{"compound": "B3C3Lu", "space_group": "P-62m, #189", "method": "r²SCAN", "magnetization M [μB per atom]": 0.00}
{"compound": "niobium(V) oxide (Nb2O5)", "space_group": "Pmmn, #59", "method": "r²SCAN", "magnetization M [μB per atom]": 0.00}
{"compound": "CdMg4Se4Te2Zn", "space_group": "P21, #4", "method": "r2SCAN+rVV10", "magnetization M [μB per atom]": 0.00}
{"compound": "K2La5In2Te6", "space_group": "P-3m1", "method": "r2SCAN+rVV10", "magnetization M [μB per atom]": 0.00}
{"compound": "CsF3Tl", "space_group": "Fm-3m, #225", "method": "r2SCAN+rVV10", "magnetization M [μB per atom]": 0.00}
{"compound": "CsCuHgS4Si", "space_group": "I212121, #24", "method": "HSE06", "magnetization M [μB per atom]": 0.00}
{"compound": "Ba3Pd2Te", "space_group": "Pmmn, #59", "method": "r2SCAN+rVV10", "magnetization M [μB per atom]": 0.00}
{"compound": "LiSe8Ta4", "space_group": "P63/mmc, #194", "method": "r2SCAN+rVV10", "magnetization M [μB per atom]": 0.00}